Calculations on Pt$_\text{Pb}$ in galena (lead monosulfide) (Fm$\bar{3}$m) (using elemental reference phases for the atomic chemical potentials) with rev-vdW-DF2 with HSE06 band edges (remark: not checked against measurements) yield a formation energy with Fermi level in mid gap of 1.93 eV and a most stable charge with Fermi level in mid gap of -2 e.

With rev-vdW-DF2 with HSE06 band edges, we obtain for Gd$_\text{Ga}$ in ordered Ga$_{0.75}$Al$_{0.25}$P (P$\bar{4}$3m) (ordered alloy, chemical potentials referenced to the elemental phases) (remark: not converged with the cell's size; the guest's 4f shell is frozen; not checked against measurements) a formation energy with Fermi level in mid gap of 0.21 eV and a most stable charge with Fermi level in mid gap of 0.00 e.

With DFT-HSE06, we obtain for Se$_\text{O}$ in ordered Hf$_{0.5}$Zr$_{0.5}$O$_2$ (P2$_1$) (ordered alloy, 2a site coordinated by 2 Zr, 1 Hf and 1 O at an average distance of 2.21 Å, chemical potentials set to those of the pure elements) (remark: not checked against measurements) a formation energy with Fermi level in mid gap of 6.55 eV, a most stable charge with Fermi level in mid gap of 0.00 e, a formation energy with Fermi level at valence band top (charge +4) of -0.40 eV, a formation energy with Fermi level at valence band top (charge +2) of 2.32 eV and a formation energy with Fermi level at valence band top (charge 0) of 6.55 eV.

With r²SCAN with HSE06 band edges, we obtain for Mg$_\text{Ba}$ in rhombohedral barium metatitanate (using elemental reference phases for the atomic chemical potentials) (remark: not checked against measurements) a formation energy with Fermi level in mid gap of 2.69 eV and a most stable charge with Fermi level in mid gap of 0.00 e.

With DFT-HSE06, we obtain for Bi on Sb's site in GaAlSb2 (P-4m2) (an ordered alloy, with the pure elements as reservoirs) (remark: not checked against measurements) a formation energy with Fermi level in mid gap of 0.52 eV, a most stable charge with Fermi level in mid gap of 0.00 e and a formation energy with Fermi level at valence band top (charge 0) of 0.52 eV.

With rev-vdW-DF2 with HSE06 band edges, we obtain for Ag$_\text{i}$ in zincblende boron monophosphide (using elemental reference phases for the atomic chemical potentials) (remark: a lower state may be missing; not checked against measurements) a formation energy with Fermi level in mid gap of 7.88 eV and a most stable charge with Fermi level in mid gap of 1 e.

With rev-vdW-DF2 with HSE06 band edges, we obtain for Pt$_\text{Bi}$ in tellurobismuthite (dibismuth tritelluride) (using elemental reference phases for the atomic chemical potentials) (remark: not checked against measurements) a formation energy with Fermi level in mid gap of 0.81 eV and a most stable charge with Fermi level in mid gap of 1 e.

Calculations on interstitial N in InAlP2 (P-4m2) (with the pure elements as reservoirs) with DFT-HSE06 (remark: a lower state may be missing; not checked against measurements) yield a formation energy with Fermi level in mid gap of 1.89 eV, a most stable charge with Fermi level in mid gap of -1 e, a formation energy with Fermi level at valence band top (charge +1) of 1.67 eV, a formation energy with Fermi level at valence band top (charge 0) of 2.01 eV and a formation energy with Fermi level at valence band top (charge -1) of 3.02 eV.

With r²SCAN+rVV10 with HSE06 band edges, we obtain for a vanadium-for-aluminum substitution in ordered AlSb$_{0.75}$As$_{0.25}$ (P$\bar{4}$3m) (ordered alloy, chemical potentials referenced to the elemental phases) (remark: not checked against measurements) a formation energy with Fermi level in mid gap of 1.20 eV and a most stable charge with Fermi level in mid gap of 0.00 e.

With r²SCAN with HSE06 band edges, we obtain for Bi on Sc's site in cubic Sc2O3 (Ia-3) (on the 8a site with 6 O neighbours at a mean 2.12 Å, with the pure elements as reservoirs) (remark: not checked against measurements) a formation energy with Fermi level in mid gap of 7.49 eV and a most stable charge with Fermi level in mid gap of 0.00 e.

With DFT-HSE06, we obtain for Er$_\text{Sc}$ in ordered Sc$_{0.125}$Al$_{0.875}$N (Cm) (ordered alloy, chemical potentials referenced to the elemental phases) (remark: a hybrid suits this metal reservoir poorly; the guest's 4f shell is frozen; not checked against measurements) a formation energy with Fermi level in mid gap of 1.48 eV, a most stable charge with Fermi level in mid gap of 0.00 e, a formation energy with Fermi level at valence band top (charge +1) of 1.04 eV and a formation energy with Fermi level at valence band top (charge 0) of 1.48 eV.

With r²SCAN with HSE06 band edges, we obtain for S$_\text{Se}$ in ordered Mg$_{0.25}$Zn$_{0.75}$Se (P$\bar{4}$3m) (ordered alloy, chemical potentials referenced to the elemental phases) (remark: not checked against measurements) a formation energy with Fermi level in mid gap of -0.23 eV and a most stable charge with Fermi level in mid gap of 0.00 e.

With r²SCAN with HSE06 band edges, we obtain for Br$_\text{O}$ in C-type lanthanum sesquioxide (using elemental reference phases for the atomic chemical potentials) (remark: not converged with the cell's size; not checked against measurements) a formation energy with Fermi level in mid gap of 2.94 eV and a most stable charge with Fermi level in mid gap of 1 e.